First-principles data

chalcopyrite ZnGeAs2; r2SCAN; calculated Kane energy of the transition across the least direct gap: 5.18 eV; calculated height of the onset of absorption above the band gap: 0.21 eV
hexagonal SrTl2 (P63/mmc); r2SCAN; density: 8.71 g/cm³; energy above competing phases: -47 meV/atom; cohesive energy: 2.43 eV/atom; states at Fermi level: 0.19 per eV per atom
cubic AuGaAl (F-43m); PBEsol; energy of formation: -0.35 eV/atom
Pb2(BO3)F (Cm); r²SCAN, of the electrons alone, at long wavelengths; refractive index: 1.913; birefringence: 0.182
YSbBr6 (R3); HSE06+D3; volume: 32.8 Å³/atom
hexagonal ThCoSn (P-62m); r2SCAN; density: 10.80 g/cm³; energy above competing phases: -3 meV/atom; cohesive energy: 5.08 eV/atom; states at Fermi level: 0.27 per eV per atom
cubic PtSbTe (P213); linear response in PBEsol; electron-phonon coupling λ: 0.54
monoclinic LiTi3N4 (C2/m); PBEsol, Reuss's bound at 300 K; Reuss bulk modulus at 300 K by PBEsol: 229 GPa
orthorhombic Li3Ni5FeO9 (Imm2); r²SCAN+U; largest atomic moment: 3.95 μB; magnetisation: 0.22 T; size of the spin polarisation at Fermi level: 100 %; lead of parallel spins over the best other order: -21 meV per magnetic atom
hexagonal Lu3AgSiSe7 (P63); r²SCAN+rVV10; net moment: 0.00 μB/atom
antifluorite K2Se; r²SCAN+rVV10; net moment: 0.00 μB/atom
cubic double perovskite Ba2MgReO6; r2SCAN; least plasma energy over polarisations: 1.44 eV; share of sunlight that a flat surface absorbs: 81 %; plasmonic quality −ε1/ε2 at 633 nm: 0.00; reflectance at 633 nm: 13 %; transmittance of daylight through a film 10 nm thick: 95 %; contrast of the reflectance between polarisations at 633 nm: 0 points
Hf3TaN5 (Cm); r2SCAN; net moment: 0.00 μB/atom
Cs6Tl4Ca5Cl20 (Imm2); mBJ; calculated excess of the least direct gap over the band gap in mBJ: 0.04 eV
tetragonal BaHoMn2O6 (P4/mmm); r2SCAN (remark: 4f moments left out); net moment: 0.70 μB/atom
monoclinic GaBr2O4(ClO2) (P21/m); r2SCAN; density: 3.18 g/cm³; energy above competing phases: 314 meV/atom; cohesive energy: 2.62 eV/atom